DFT results

| formula | space group | system | functional | result |
|---|---|---|---|---|
| Ti3NbN4 | Pm-3m | - | r2SCAN | critical temperature for superconductivity with Coulomb parameter μ* = 0.10 26 K; critical temperature for superconductivity with Coulomb parameter μ* = 0.16 19 K |
| As1 F1 O4 Zr1 | C2/m, #12 | electron carriers | r²SCAN + SOC | maximum power factor per unit relaxation time (PF/τ) at 300 K 18 ×10¹⁰ W/(m K² s); maximum power factor per unit relaxation time (PF/τ) at 600 K 29 ×10¹⁰ W/(m K² s); maximum power factor per unit relaxation time (PF/τ) at 900 K 34 ×10¹⁰ W/(m K² s) |